DFT results

MgI2 (No. 166) by an optimally tuned hybrid with spin-orbit coupling => theoretical bandgap 5.2 eV